Computed values

Q: What does HSE06 with r2SCAN's spin-orbit shift give for a bilayer with MoₓW₁₋ₓTe₂ (x = 0.25) on top of HfS₂ (remark: unreliable, as it has next to no gap)?
A: The calculated energy gap of HfS₂ is 2.01 eV and the calculated energy gap of Mo₀.₂₅W₀.₇₅Te₂ is 1.22 eV.

Task: estimate the HSE06 with r2SCAN's spin-orbit shift result for a bilayer with LaOBr on top of SbI₃.
Answer: calculated energy gap of SbI₃ 2.42 eV and calculated energy gap of LaOBr 5.54 eV

Task: estimate the HSE06 with r2SCAN's spin-orbit shift result for ZrSe2 on PtSSe.
Answer: calculated energy gap of PtSSe 2.11 eV and calculated energy gap of ZrSe₂ 1.08 eV

Q: What does HSE06 with r2SCAN's spin-orbit shift give for HfS2 on Cu2WS4?
A: The calculated energy gap of Cu₂WS₄ is 2.48 eV and the calculated energy gap of HfS₂ is 2.01 eV.

Task: estimate the HSE06 with r2SCAN's spin-orbit shift result for a bilayer with In2Se3-oct on top of BiITe.
Answer: calculated energy gap of BiITe 1.17 eV and calculated energy gap of In₂Se₃-oct 1.50 eV

Task: estimate the HSE06 with r2SCAN's spin-orbit shift result for SrFI on GaS.
Answer: calculated energy gap of GaS 3.30 eV and calculated energy gap of SrFI 5.42 eV

Q: What does HSE06 with r2SCAN's spin-orbit shift give for a bilayer with ZrSSe on top of WS₂?
A: The calculated energy gap of WS₂ is 2.04 eV and the calculated energy gap of ZrSSe is 1.38 eV.

Q: What does HSE06 with r2SCAN's spin-orbit shift give for a bilayer with PtSTe on top of PtSeTe?
A: The calculated energy gap of PtSeTe is 1.13 eV and the calculated energy gap of PtSTe is 1.23 eV.

Task: estimate the HSE06 with r2SCAN's spin-orbit shift result for a bilayer with AlOCl on top of WTe₂.
Answer: calculated energy gap of WTe₂ 1.14 eV and calculated energy gap of AlOCl 7.51 eV

Q: What does HSE06 with r2SCAN's spin-orbit shift give for a bilayer with MoTe₂ on top of ZrS₃?
A: The calculated energy gap of ZrS₃ is 2.01 eV and the calculated energy gap of MoTe₂ is 1.37 eV.

Q: What does HSE06 with r2SCAN's spin-orbit shift give for a bilayer with Bi₂Se₃ on top of SnS₂?
A: The calculated energy gap of SnS₂ is 2.46 eV and the calculated energy gap of Bi₂Se₃ is 0.915 eV.

Task: estimate the HSE06 with r2SCAN's spin-orbit shift result for SnS2 on ZrNBr.
Answer: calculated energy gap of ZrNBr 2.58 eV and calculated energy gap of SnS₂ 2.46 eV

Task: estimate the HSE06 with r2SCAN's spin-orbit shift result for a bilayer with HfNBr on top of SnSe₂.
Answer: calculated energy gap of SnSe₂ 1.45 eV and calculated energy gap of HfNBr 2.97 eV

Task: estimate the HSE06 with r2SCAN's spin-orbit shift result for PtSTe on PtSSe.
Answer: calculated energy gap of PtSSe 2.11 eV and calculated energy gap of PtSTe 1.23 eV

Q: What does HSE06 with r2SCAN's spin-orbit shift give for CdPSe3 on PtSSe?
A: The calculated energy gap of PtSSe is 2.11 eV and the calculated energy gap of CdPSe₃ is 2.37 eV.

Q: What does HSE06 with r2SCAN's spin-orbit shift give for a bilayer with InOBr on top of In2Se3-tet?
A: The calculated energy gap of In₂Se₃-tet is 1.50 eV and the calculated energy gap of InOBr is 3.65 eV.